| Formula | Symmetry | System | Theory | Result |
|---|---|---|---|---|
| rhombohedral PbWF6 | R-3, rhombohedral | - | SevenNet-0 (machine-learned potential) | lowest q = 0 optical phonon frequency ν_opt (minus sign if imaginary) 75.81 1/cm |
| monoclinic LiHgBr3 | C2/m, monoclinic | - | rVV10 | lowest q = 0 optical phonon frequency ν_opt (minus sign if imaginary) 14.39 1/cm |
| tetragonal CaAuZn2Si | I4mm, tetragonal | uniaxial strain ε = -1.2% along [100] | r²SCAN | lowest q = 0 optical phonon frequency ν_opt (minus sign if imaginary) 87.37 1/cm |
| tetragonal ScGaAl2N4 | P-42m, tetragonal | +1.5% biaxial strain parallel to (001) | HSE06 | calculated bandgap 4.23 eV |